Calculated properties

Q: What does GGA-PBE give for tetragonal Na2Cs2TeS (P4mm) (1/1 superlattice)?
A: The formation energy is -1.03 eV per atom.

Q: What does r²SCAN give for a two-dimensional crystal of BeSiCS (remark: doubtful: it includes the strain energy of another functional's geometry)?
A: The formation energy is 0.10 eV per atom.

Task: estimate the GGA-PBEsol result for orthorhombic Zn2HgCdSe2Te2 (Pmm2) (1/1 superlattice).
Answer: volume 28.0 Å³ per atom

Task: estimate the GGA-PBE result for orthorhombic AlInScN3 (Imm2).
Answer: volume 11.1 Å³ per atom

Task: estimate the LDA result for monoclinic NiCoFe2B4 (Pm) (2/2 superlattice).
Answer: net magnetic moment 0.16 μB per atom

Q: What does GGA-PBE give for rhombohedral RuBiO3 (R3c)?
A: The lattice constant a is 5.796 Å, the lattice constant c is 12.73 Å, the density is 9.631 g/cm³, the mean distance to the nearest neighbour is 2.129 Å and the mean distance from Ru to its 6 nearest neighbours is 2.073 Å.

Task: estimate the r²SCAN result for a sheet of ScBiSe2Te (two layers, parallel, Te over Sc).
Answer: calculated band gap 0.26 eV

Q: What does PBE+D3(BJ) give for a two-dimensional crystal of ordered In0.5Ga0.5Se?
A: The lattice constant a is 3.891 Å, the mean distance to the nearest neighbour is 2.573 Å and the height between the outermost atoms is 5.133 Å.

Q: What does rSCAN give for hexagonal Pt (P63/mmc)?
A: The density of states within about 0.4 eV of the Fermi level is 1.523 states/eV per atom.

Q: What does GGA-PBEsol give for ScGaInN3 (Pm) (1 + 1 superlattice)?
A: The mean distance from Ga to its 4 nearest neighbours is 1.994 Å and the mean distance from Sc to its 4 nearest neighbours is 2.091 Å.

Task: estimate the GGA-PBE result for cubic Ru2TaSc (Fm-3m).
Answer: density of states within about 0.4 eV of the Fermi level 0.245 states/eV per atom

Task: estimate the LDA result for cubic antiperovskite PdCu3N.
Answer: density of states within about 0.4 eV of the Fermi level 0.142 states/eV per atom

Task: estimate the GGA-PBE result for tetragonal ZrPbO3 (P4mm).
Answer: mean electron effective mass 0.31 electron masses

Q: What does GGA-PBE give for orthorhombic Al2In2SbAs2P (Pmm2) (2/2 superlattice)?
A: The mean distance from P to its 4 nearest neighbours is 2.528 Å.

Q: What does HSEsol give for a two-dimensional crystal of SnSSe (remark: doubtful)?
A: The ionization potential is 6.87 eV.

Task: estimate the r2SCAN+D3(BJ) result for hexagonal Ag2Th (P6/mmm).
Answer: formation energy -0.15 eV per atom

Task: estimate the r2SCAN+D3(BJ) result for tetragonal ordered Sr0.5Ca0.5H2 (P4/mmm) (1/1 superlattice).
Answer: bulk modulus 41 GPa

Task: estimate the GGA-PBEsol result for hexagonal WZrN2 (P-6m2).
Answer: density of states within about 0.4 eV of the Fermi level 0.399 states/eV per atom

Task: estimate the GW (G0W0 from PBE) result for wurtzite GaN (P63mc).
Answer: calculated band gap 3.12 eV
Experiment gives GaN (P63mc) a band gap of 3.4 eV (2H).

Q: What does GGA-PBEsol give for monoclinic PbSnGe2P2As2 (Cm) (2/2 superlattice)?
A: The formation energy is 0.04 eV per atom.

Task: estimate the PET-MAD-S 1.6+D3(BJ) (machine-learned potential) result for orthorhombic GaAlSc4N6 (Pmmm) (1/1 superlattice).
Answer: volume 10.4 Å³ per atom

Task: estimate the PET-OMAD-S (machine-learned potential) result for orthorhombic Nb2Ta2C2TeS (Pmm2) (1/1 superlattice).
Answer: formation energy -0.39 eV per atom

Task: estimate the PBE+D3(BJ) result for a two-dimensional crystal of ordered AlTe0.5Se0.5.
Answer: formation energy -0.38 eV per atom

Task: estimate the rev-vdW-DF2 result for a two-dimensional crystal of GeBi2SeTe3 (bilayer, one layer rotated by 180°, Te directly above Bi).
Answer: lattice constant a 4.260 Å, mean distance to the nearest neighbour 2.999 Å, height between the outermost atoms 25.06 Å and spacing of the two layers' centres 14.04 Å